- adsorbed AsH3 on bare Ta(110), coverage 0.81 per nm², reacted: split into As (on Ta) and 3 × H (on Ta), 3 As-H bonds opened: r2SCAN+rVV10 nonlocal vdW term of the adsorption energy -0.29 eV